Computed values

We ran r2SCAN+U on LiFeTiO4 [Cm] and found that its theoretical bandgap energy is 1.61 eV.

We ran DFT (PBE) on YGe$_{2}$ [P6/mmm] and found that its ρ is 5.90 g/cm3, its cohesive energy E$_{c}$ is 4.39 eV per atom and its density of states at the Fermi level is 0.48 per eV per atom.

We ran r2SCAN, from the optical spectrum on ScHf4N5 [I4/m] (wavelength: 633, thickness: 10) and found that its free-carrier plasma energy is 7.84 eV.

We ran DFT (r2SCAN) on CsBaF$_{3}$ [P6$_{3}$/mmc] and found that its theoretical minimum direct energy gap is 5.03 eV.

We ran DFT (PBE) on Li$_{4}$CeTl$_{3}$ [Im$\bar{3}$m] and found that its ρ is 7.18 g/cm3, its energy relative to competing phases is 156 meV/atom, its cohesive energy E$_{c}$ is 2.20 eV per atom and its density of states at the Fermi level is 0.78 per eV per atom.

We ran DFT (PBEsol) on ordered Hf$_{0.5}$Zr$_{0.5}$Co [Fm$\bar{3}$m] and found that its ΔH$_{f}$ is -0.34 eV per atom.

We ran DFT (r2SCAN) on LuBi(BO$_{3}$)$_{2}$ [P$\bar{1}$] and found that its net magnetic moment μ is 0.00 μB per atom.

When CoMnO$_{2}$ [R$\bar{3}$m] is calculated with r2SCAN+U, the ρ is 5.89 g/cm3.

When CrThS3 [Pnma] is calculated with r2SCAN+rVV10, the ρ is 6.16 g/cm3, the energy relative to competing phases is -8 meV/atom and the cohesive energy E$_{c}$ is 5.63 eV per atom.

We ran r2SCAN+U+rVV10 on TiIBr$_{2}$ [Cmcm] (remark: the magnetic order is undecided) and found that its net magnetic moment μ is 0.25 μB per atom.

When RbNaBeF$_{4}$ [P3] is calculated with DFT (r2SCAN), the ΔH$_{f}$ is -3.27 eV per atom.

When AgYTe$_{2}$ [P$\bar{4}$2$_{1}$m] is calculated with DFT (PBE), the ΔH$_{f}$ is -0.93 eV per atom.

We ran PBE+U on distorted rutile CrF2 [P21/c] and found that its net magnetic moment μ is 0.00 μB per atom.

When Na₂MnH₂O [R3m] is calculated with a test of r2SCAN's magnetic order (no splitting calculated), the average altermagnetic spin splitting (HSE06) is 0.000 eV.

We ran r2SCAN+U+rVV10 on Sr$_{3}$Fe$_{3}$O$_{8}$ [C2/m] and found that its net magnetic moment μ is 0.29 μB per atom.

We ran DFT (PBE) on MnSi$_{2}$P$_{4}$ [Cm] and found that its max. atomic moment is 1.02 μB, its J$_{s}$ is 0.10 T, its magnitude of the spin polarisation P at the Fermi energy is 99 % and its energetic preference for ferromagnetism over the lowest-lying alternative ordering is 34 meV per magnetic atom.